Calculated properties

Bi1 Ga1 Te1 (Cm, #8) / r2SCAN+rVV10 / conduction-band effective mass 0.23 m0
BaZn2V2O8 (P-3) / DFT-r2SCAN / conduction-band effective mass 7.50 m0
C₁₀H₁₆N₂O₄ (P2₁, #4) / r2SCAN+rVV10 / conduction-band effective mass 7.90 m0
Br6 Se4 Sr1 (P1̄, #2) / r2SCAN+rVV10 / conduction-band effective mass 1.20 m0
Ac2 Cs2 Np1 Se6 (C2/m, #12) / r2SCAN+rVV10 / conduction-band effective mass 13.00 m0
Pu2 S6 Tl2 U1 (C2/m, #12) / r2SCAN+rVV10 / conduction-band effective mass 5.50 m0
Co2 Na9 O7 (Pca2₁, #29) / r2SCAN+U / conduction-band effective mass 39.00 m0
AgMg4(AsO4)3 (I-42d) / DFT-r2SCAN / conduction-band effective mass 0.40 m0